Computed values

According to HSE06, trigonal Cd1 Ge1 I2 Sb2 Te4 in P-3m1 has a calculated band gap of 1.0 eV.
According to HSE06, trigonal As2 Mg5 Sb2 Zn1 in P3m1 has a calculated band gap of 0.7 eV.